Calculated properties

- IrPd₃Y₂ (space group #166): r2SCAN+SOC calculated VBM–CBM gap 0.00 eV
- TaMo2N3 (space group R32): LDA (remark: doubtful: it includes the strain energy of another functional's geometry) E_f -1.02 eV per atom